DFT results

## Si2N2O [Cmc21], interstitial H next to interstitial H, charge 0, Cs symmetry, atom: the other of the defect's two H, with 1 H as neighbours
r²SCAN results
largest principal self-force constant with all other atoms frozen: 37.5 eV/Å²
self-force constant along the middle principal axis with the rest of the lattice frozen: 1.01 eV/Å²
on-site IFC (softest axis, other atoms fixed): 0.98 eV/Å²
harmonic zero-point energy difference (H minus D): 60 meV

## beta-trisilicon tetranitride, Mn-for-Si substitution
r²SCAN results
d_min(Mn–N), q = +1: 1.76 Å
off-center distance of the Mn dopant, charge state +1: 0.04 Å
d_min(Mn–N), q = 0: 1.81 Å
off-center distance of the Mn dopant, charge state 0: 0.08 Å
d_min(Mn–N), q = -1: 1.86 Å
off-center distance of the Mn dopant, charge state -1: 0.03 Å

## decomposition of chemisorbed or physisorbed CH3O to surface-bound HCHO and H on Al/Ni-terminated NiAl(110)
rev-vdW-DF2 results
d(C–H) at the transition state for the bond being cleaved: 1.56 Å
absolute value of the transition-state imaginary frequency, frozen slab: 976 1/cm
net Bader charge of the adsorbate at the transition state: -1.11 e
ZPE correction to Ea,fwd: -0.16 eV

## rock-salt MgO supercell with 6 of its 16 Mg atoms replaced by Be, most favorable arrangement found, cell and ions relaxed, space group P1, referred to pseudo-cubic axes a ≤ b ≤ c
GGA-PBEsol results
remark: the same calculation in r2SCAN+rVV10 missed its lab check; the rock-salt cell is probably only metastable; the rock-salt cell is far from its ideal form
soft-mode wavenumber along a: 429 1/cm
wavenumber of the soft transverse optical phonon polarised along b: 619 1/cm
soft phonon frequency for polarization along c: 159 1/cm
relative weight of the soft mode in the phonon part of the permittivity (E ∥ a): 0.07
relative weight of the soft mode in the phonon part of the permittivity (E ∥ b): 0.09
proportion of the ionic dielectric response along c arising from the soft phonon: 0.23

## isolated GaN(100) slab of 5 cation planes built from the B1 (Fm-3m) phase, uncovered surfaces
r2SCAN+rVV10 results
remark: not checked against measurements; rough
E(triplet) − E(singlet): 2.8 eV

## a bilayer of GaSe-type In2SSe (Se-In-In-S from the bottom) on InSe sliding from AbbA BaaB to AbbA CbbC stacking, sites lettered from the bottom, anions in capitals, strained to a common lattice
r2SCAN+rVV10 results
remark: not checked against measurements
interlayer binding energy (in AbbA BaaB stacking): 14.81 meV/Å²
sliding barrier (out of AbbA BaaB stacking): 18.13 meV per unit cell
sliding barrier per area (out of AbbA BaaB stacking): 1.330 meV/Å²
sliding barrier (out of AbbA CbbC stacking): 16.19 meV per unit cell
peak interlayer shear stress (out of AbbA BaaB stacking): 274 MPa

## gaseous Ir(MeCp)(C4H6), name: (butadiene)(methylcyclopentadienyl)iridium
B2GP-PLYP-D3(BJ)//ωB97X-D3(BJ) results
remark: not checked against measurements; the ion is at best metastable
adiabatic EA with rearrangement of the anion: -0.83 eV
vertical electron detachment energy of the rearranged anion: 1.29 eV

## titanium aluminium carbide 312 [P63/mmc, #194]
RPBE results
remark: not checked against measurements
SF, summed over both spins: 15.2 Å⁻²
⟨vF⟩: 4.17 ×10⁵ m/s
density of states at the Fermi level: 0.322 states/(eV atom)

## zinc-blende indium(III) phosphide [F-43m, #216], S-for-P substitution next to a C-for-P substitution, charge 0, Cs symmetry, local vibrational mode: the highest of 3, mainly a stretch of In-C
RPBE at r2SCAN's lattice results
harmonic mode frequency ω (64-site supercell, Brillouin zone sampled at one point): 542 1/cm

## silyl-transfer reaction GeCl4 + SiH4 → GeCl3SiH3 + HCl in the gas phase
PW6B95-D3(BJ)//ωB97X-D3(BJ) results
remark: not checked against measurements
enthalpy of reaction at 298 K: 32.5 kJ mol⁻¹

## B2H6 adsorbed on α-cristobalite SiO2(101) with 2.4 OSiMe3 and 2.4 OH per nm², coverage 0.61 per nm², intact
r2SCAN+rVV10 results
remark: one of several forms of this termination
q_ads (Bader, net): 0.01 e
vacuum level shift ΔE_vac due to adsorption: 0.06 eV

## one chlorine atom introduced into the amorphous Ti37Al27C36 structure, one simulation cell, energetically preferred site, three Ti atoms at 2.45, 2.48 and 2.57 Å, ZPE neglected
r²SCAN results
remark: not checked against measurements; a site's energy may be too low, if the glass itself settled; a most stable site has a host atom moved to another place, and a lower one may have been missed; a learned potential made the glass
solution energy per atom at the most stable site relative to Cl2 gas: -0.56 eV

## rearranged form of amorphous InGaZnO4 with OH, after adsorbing 0.9 HCl per nm², removal of one surface atom as H2O(g), 1.16 nm² cell
r2SCAN+rVV10 results
remark: not checked against measurements; a rebuilt layer, which a real surface needn't reach; an upper bound; one patch of a glass that a learned potential made
lowest removal energy found among the sites, with any ligands supplied by the surface: 1.15 eV

## the reaction CH3* → CH2* + H* on Mo(111)
rev-vdW-DF2 results
d(C–H) at the transition state for the bond being cleaved: 1.61 Å
absolute value of the transition-state imaginary frequency, frozen slab: 1141 1/cm
net Bader charge of the adsorbate at the transition state: -0.82 e
ZPE correction to Ea,fwd: -0.15 eV

## gas-phase reaction SiF3(NEtMe) → SiF3(NHMe) + C2H4
transition-state theory on ωB97M-V//PBE0-D3(BJ) results
remark: not checked against measurements
lg(k∞/s⁻¹) at T = 200 °C: -21.2
lg(k∞/s⁻¹) at T = 300 °C: -15.1
lg(k∞/s⁻¹) at T = 400 °C: -10.8

## bilayer of α-In2Se3-type Ga2Se3 (fourfold side down) midway between AbBcA BaAcB and AbBcA CbBaC stacking, stacking sequence read from the bottom up, capital letters denote anions
HSE06-D3(BJ) on r2SCAN+rVV10 geometries results
remark: not checked against measurements
electrostatic potential step Δφ across the slab (vacuum above minus below): -2612.9 mV

## HF-induced Si–Si bond scission in the silicon model cluster Si(OH)3–SiH3 in the aqueous phase, plus 4 explicit H2O, etchant conc. 1 M, proceeding associatively
LC-ωPBE-D3(BJ)/SMD//B3LYP-D4 results
remark: this method missed its lab check
product-complex free energy at 25 °C, referenced to the free reactants: -100.2 kJ mol⁻¹

## freestanding Hf0.5Zr0.5O2 membrane with (100) faces and 8 cation layers, derived from the tetragonal P42/nmc polymorph, indexed with a = 3.6 Å, b = 3.6 Å, c = 5.2 Å, alternating Hf/Zr layers, coverage of 2 H2O per 37 Å² surface cell on each side
r2SCAN on r2SCAN+rVV10 geometries results
remark: not checked against measurements
relative energy ΔE taking the bulk m-phase (P21/c) and isolated H2O at 0 K as zero: 151.7 meV per cation
energy of the parent bulk crystal relative to the bulk monoclinic (P21/c) phase: 113.7 meV per cation

## hydroxylated α-Al2O3(0001) surface with 15.3 bridging OH groups per nm², band of the bend of OH bonded to two Al (the highest in wavenumber of 3 such; one mode per cell) at the reacting site after the step O-H* + Hf(OMe)4 → O-Hf(OMe)3* + MeOH, 1.4 nm² supercell
GGA-PBEsol results
remark: such values missed their lab check in r2SCAN+rVV10; the product may have lower forms
harmonic vibrational frequency: 1100 1/cm

## the third intermediate in the aqueous cleavage of the Si-N bond of Si(NH2)3-NHSiH3 (a cluster model of silicon nitride) by HF, 3 further explicit waters, etchant at 1 mol/L, associative path; at this point: adduct
ωB97M-V/SMD//B3LYP-D4 results
bond order (Wiberg) of the Si–N linkage to the departing fragment: 0.37
intrinsic atomic orbital partial charge on the central silicon atom: 1.77 e
IAO charge q(N) of the leaving atom: -0.95 e
Wiberg bond index of the newly formed Si–F bond: 0.49

## aqueous conversion of [RuF(OH)3(H2O)2] (octahedral, triplet) to [RuF(OH)3(H2O)] (trigonal bipyramidal, singlet), balanced with H2O(l)
PBE0-D3(BJ)/SMD//B3LYP-D4 with no outer waters results
remark: not checked against measurements
standard ΔG at 25 °C: 7.0 kJ mol⁻¹

## amorphous In-Ga oxide (In:Ga = 1:5), Ga atom (neighbours O at 1.84, 1.84, 1.86 and 1.89 Å; nearest metal Ga at 2.92 Å; 4.32 Å from the defect) at an O vacancy (charge +1; the missing O was bonded to 1 In and 2 Ga; nearest metals Ga at 1.8 Å, In at 2.0 Å, Ga at 2.5 Å, Ga at 3.4 Å and Ga at 3.5 Å)
r²SCAN results
remark: a learned potential made the glass
local s spin magnetization inside the PAW sphere: 0.006 electrons
p contribution to the atom's net spin in its projector augmented-wave (PAW) sphere: 0.005 electrons
local d spin magnetization in the PAW sphere: 0.000 electrons

## Fe + Ta system (two neutral atoms in free space), lowest-lying state found, measured from the free-atom dissociation limit
scalar-relativistic Hartree-Fock results
remark: not checked against measurements
interatomic potential energy U(r) at r = 0.3 Å: 10393.1 eV
interatomic potential energy U(r) at r = 0.35 Å: 6889.3 eV
interatomic potential energy U(r) at r = 0.4 Å: 4653.1 eV
interatomic potential energy U(r) at r = 0.45 Å: 3229.5 eV
interatomic potential energy U(r) at r = 0.5 Å: 2305.8 eV
interatomic potential energy U(r) at r = 0.6 Å: 1241.0 eV

## amorphous Ga-Zn oxide (Ga:Zn = 1:5), O atom (neighbours Zn at 1.95 Å (which has 4 O), Zn at 2.02 Å (3 O), Zn at 2.05 Å (4 O), Zn at 2.08 Å (4 O); 3.32 Å from the defect) at an O vacancy (charge +1; the missing O was bonded to 4 Zn; nearest metals Zn at 1.8 Å, Zn at 2.0 Å, Zn at 2.2 Å, Zn at 2.7 Å and Zn at 3.6 Å)
r²SCAN results
remark: not checked against measurements; a learned potential made the glass; this form is never the stable one in HSE06
one-third of the trace of the ¹⁷O hyperfine tensor: -26.2 MHz
¹⁷O hyperfine principal value (smallest in magnitude): -19.7 MHz
¹⁷O HFC tensor principal value of intermediate magnitude: -20.1 MHz
¹⁷O HFC tensor principal value of greatest magnitude: -38.8 MHz